Computed values

- Ca2Rh3Sb in R-3m: r²SCAN formation enthalpy -0.69 eV/atom
- tellurantimony (Sb2Te3): vdW-DF-cx formation enthalpy -0.12 eV/atom [measured: formation enthalpy = -56.5 kJ/mol, or -0.117 eV/atom (rhombohedral, 298 K)]
- Ba2Pd7ZnP3 in I-4m2: r²SCAN formation enthalpy -0.75 eV/atom
- La9In3O2 in P-3m1: r²SCAN formation enthalpy -1.19 eV/atom
- LaSbOSe2 in P4/nmm: optB86b-vdW formation enthalpy -1.76 eV/atom
- CaTaO2N in Pmc21: r²SCAN formation enthalpy -2.67 eV/atom
- FeNi8 in I4/mmm: r²SCAN formation enthalpy -0.06 eV/atom
- Ti4Rh4InSb3 in P-43m: r²SCAN formation enthalpy -0.78 eV/atom
- defect chalcopyrite CdAl2Se4 in I-4: r²SCAN formation enthalpy -0.97 eV/atom
- Cu2ZnGeTeS3 in P1: r²SCAN formation enthalpy -0.45 eV/atom
- Sn2OF2 in C2/m: r²SCAN+rVV10 formation enthalpy -2.04 eV/atom
- niggliite (PtSn): r²SCAN+rVV10 formation enthalpy -0.62 eV/atom [measured: formation enthalpy = -117 kJ/mol, or -0.607 eV/atom (NiAs type, 298 K)]